Within DD-PBE0 on HSE06 geometries, an Al$_{Hf}$-Ti$_{Hf}$ pair in monoclinic hafnia in P2$_{1}$/c (charge 0, spin 1/2, about C1 symmetry, nucleus: Hf with 7 O at 2.02 to 2.26 Å, 2.26 Å from the atom with the most spin) (remark: a lower, rearranged state exists) is found to have a net unpaired spin inside the atomic Voronoi polyhedron of -0.009 electrons.
P at the C position adjacent to vanadium at the Si position in 4H-silicon carbide in P6$_{3}$mc (4H polytype, charge 0, spin 1, on the quasi-cubic site of C and the quasi-cubic site of Si, about C3v symmetry, nucleus: Si with 3 C at 1.86 to 1.88 Å and 1 P at 2.15 Å, 3.72 Å from the atom with the most spin, mean of 3 alike) was studied in r2SCAN on HSE06 geometries, where its net unpaired spin inside the atomic Voronoi polyhedron equals 0.015 electrons.
Within DD-PBE0 on HSE06 geometries, a Rh$_{Sn}$ center in cassiterite (stannic oxide) (charge +1, spin 1, about D2h symmetry, nucleus: Sn with 6 O at 2.06 to 2.08 Å, 5.87 Å from the atom with the most spin, mean of 4 alike) is found to have a net unpaired spin inside the atomic Voronoi polyhedron of 0.000 electrons.
Interstitial O next to interstitial O in hexagonal La2O3 in P-3m1 (charge -1, spin 1/2, about C1 symmetry, nucleus: La with 8 O at 2.34 to 2.87 Å, 2.71 Å from the atom with the most spin) was studied in r2SCAN on HSE06 geometries (remark: this charge is never the stable one), where its net unpaired spin inside the atomic Voronoi polyhedron equals -0.005 electrons.
Within r2SCAN on HSE06 geometries, a Ga$_{Si}$-Se$_{Si}$ pair in silicon (Si) (charge 0, spin 1/2, about C3v symmetry, nucleus: Si with 4 Si at 2.36 Å, 5.83 Å from the atom with the most spin, mean of 6 alike) (remark: probably depends on the cell's size) is found to have a net unpaired spin inside the atomic Voronoi polyhedron of 0.008 electrons.
Within PBEsol on HSE06 geometries, B on Si's site next to Y on Hf's site in HfSiO4 in I41/amd (charge -1, spin 1/2, about Cs symmetry, nucleus: Y with 8 O at 2.22 to 2.44 Å, part of the defect, 2.44 Å from the atom with the most spin) is found to have a net unpaired spin inside the atomic Voronoi polyhedron of 0.011 electrons.
Within PBEsol on HSE06 geometries, a C$_{O}$-C$_{O}$ pair in HZO (HfZrO$_{4}$) in Pc (polar orthorhombic phase, Hf and Zr in alternate (001) planes, charge +1, spin 1/2, on the O site with 2 Hf and 2 Zr at a mean 2.19 Å and the O site with 2 Hf and 2 Zr at a mean 2.19 Å, about C1 symmetry, nucleus: Zr with 6 O at 1.97 to 2.43 Å and 2 C at 2.28 to 2.32 Å, 2.28 Å from the atom with the most spin) (remark: this charge is never the stable one) is found to have a net unpaired spin inside the atomic Voronoi polyhedron of 0.125 electrons.
Within r2SCAN on HSE06 geometries, O on N's site next to Si on Al's site in wurtzite AlN in P63mc (charge -1, spin 1/2, about Cs symmetry, nucleus: Si with 3 N at 1.83 to 1.96 Å, part of the defect and with the most spin) is found to have a net unpaired spin inside the atomic Voronoi polyhedron of 0.256 electrons.
A La$_{Al}$-O$_{i}$ pair in α-aluminum oxide in R$\bar{3}$c (charge +2, spin 1, about C1 symmetry, nucleus: La with 11 O at 2.11 to 3.06 Å, part of the defect, 4.18 Å from the atom with the most spin) was studied in PBEsol on HSE06 geometries, where its net unpaired spin inside the atomic Voronoi polyhedron equals 0.033 electrons.
Within PBEsol on HSE06 geometries, a Si$_{N}$-Si$_{N}$ pair in beta-silicon nitride (charge +1, spin 1/2, on the N site with 3 Si at a mean 1.73 Å and the N site with 3 Si at a mean 1.73 Å, about C3 symmetry, nucleus: Si with 4 Si at 2.20 to 2.43 Å, part of the defect, 2.43 Å from the atom with the most spin) (remark: this charge is never the stable one) is found to have a net unpaired spin inside the atomic Voronoi polyhedron of 0.263 electrons.
A Mn$_{Ga}$-N$_{i}$ pair in gallium(III) nitride (GaN) (charge +1, spin 2, about Cs symmetry, nucleus: Mn with 5 N at 1.83 to 2.03 Å, part of the defect and with the most spin) was studied in DD-PBE0 on HSE06 geometries (remark: a state with opposed spins is lower; not HSE06's ground state), where its net unpaired spin inside the atomic Voronoi polyhedron equals 3.078 electrons.
A Hg$_{Ga}$ center in monoclinic gallium(III) oxide (charge +1, spin 1, on the Ga site with 6 O at a mean 2.00 Å, about Cs symmetry, nucleus: Hg with 6 O at 2.09 to 2.20 Å, part of the defect and with the most spin) was studied in PBEsol on HSE06 geometries, where its net unpaired spin inside the atomic Voronoi polyhedron equals 0.412 electrons.
A N$_{O}$-V$_{Y}$ pair in C-type yttria (charge -3, spin 1/2, on the Y site with 6 O at a mean 2.28 Å, about C1 symmetry, nucleus: Y with 1 N at 2.22 Å and 5 O at 2.27 to 2.36 Å, 2.22 Å from the atom with the most spin) was studied in DD-PBE0 on HSE06 geometries, where its net unpaired spin inside the atomic Voronoi polyhedron equals 0.008 electrons.
Within r2SCAN on HSE06 geometries, a Si$_{Zr}$-Si$_{Zr}$ pair in m-zirconium dioxide (charge -1, spin 1/2, about C1 symmetry, nucleus: Zr with 7 O at 2.07 to 2.26 Å, 3.37 Å from the atom with the most spin) (remark: this charge is never the stable one) is found to have a net unpaired spin inside the atomic Voronoi polyhedron of 0.118 electrons.
A Pd$_{Ti}$ center in antiferrodistortive STO (charge -2, spin 1, about Ci symmetry, nucleus: Pd with 6 O at 2.12 Å, part of the defect and with the most spin) was studied in DD-PBE0 on HSE06 geometries (remark: some of the distortion may be the host's own), where its net unpaired spin inside the atomic Voronoi polyhedron equals 1.345 electrons.
Mn on Ga's site in zinc-blende GaP in F-43m (charge 0, spin 2, about C3v symmetry, nucleus: P with 3 Ga at 2.35 to 2.37 Å and 1 Mn at 2.42 Å, 2.42 Å from the atom with the most spin) was studied in hybrid DFT (HSE06), where its net unpaired spin inside the atomic Voronoi polyhedron equals -0.186 electrons, its s-orbital spin population in the atom's PAW sphere equals -0.007 electrons, its site-projected net spin of p character (PAW sphere) equals -0.135 electrons and its d-projected spin magnetization within the atom's PAW sphere equals 0.008 electrons.